MgCdGe₂As₄(1 1 0) slab (space group No. 82), As termination above CdGe, from the bulk band edges
functional: DFT-HSE06
ionization energy: 5.37 eV

ordered HgTe₀.₂S₀.₈ (space group No. 156), neutral Te vacancy, site 1a at 0 0 0.66, Te-rich
functional: r2SCAN+rVV10
formation energy without structural relaxation: 2.30 eV

Dy₂OS₂ (space group No. 14), interstitial H atom
functional: DD-RSH-CAM
remark: 4f levels left out
(+/-) level relative to the valence band maximum: 2.23 eV
(+/-) level's depth below the conduction band minimum: 1.73 eV

CaMg₂Pt(0 1 0) slab (space group No. 62), Mg termination above CaPt
functional: DFT-r2SCAN
work function: 3.28 eV

Ga1.917Ag0.083O3 (space group C2/m), random alloy
functional: DFT-r2SCAN
average volume per atom: 10.6 Å3/atom

Hf₂N₂S (space group No. 164), native S interstitial, in the growth that favours it most
functional: r2SCAN with HSE06 band edges
remark: further charges may be stable
formation energy at the VBM for charge state 0: 4.24 eV

Ba₃SiO(0 1 1) slab (space group No. 74), a half layer of Ba termination above Si and, on the other side, a half layer of Ba termination above O
functional: r2SCAN+rVV10
average surface energy: 0.83 J/m2
half the trace of the mean surface stress tensor (tensile positive): 0.6 N/m

AgCu2PS4 (space group I-42m), Ag on Cu's site, in the growth that favours it most
functional: r2SCAN with HSE06 band edges
E_form (EF at midgap): 0.17 eV